DFT results

According to PET-MAD-S 1.6 (machine-learned potential), Pt10InSn in C2/m has a formation energy of -0.23 eV atom⁻¹.
At the HSE06+D3(BJ) level, BiAlO3 in R-3, rhombohedral shows a formation energy of -2.15 eV atom⁻¹.